Computed values

1. chlorine-covered 2×1 silicon (001) surface, band of the symmetric Si-Cl stretch of Cl bonded to Si (mixed with the Si-Si stretch of Si bonded to three Cl and Si; motion of the slab's own bonds; one mode per cell) at the reacting site after the step SiCl2(g) + Cl* → SiCl3* (at a surface Si atom), cell covering 2.4 square nanometres: rev-vdW-DF2 (remark: the product may have lower forms; less sure, as it couples to atoms that were held) harmonic frequency 381 cm-1